Crystal; Space group; Case; Method; Density of states within about 0.2 eV of the Fermi level [states/eV per atom]
TiAl₂; Cmcm; -; LDA (VWN); 0.744
Si₂Te; Cmcm; at 8 GPa; HSE; 0.134